| Formula | Space group | Functional | Density of states N(E) averaged over approximately E_F ± 0.4 eV [states/eV per atom] |
|---|---|---|---|
| Mo3ReS4Se4 | Imm2 | v2-sregTM | 0.240 |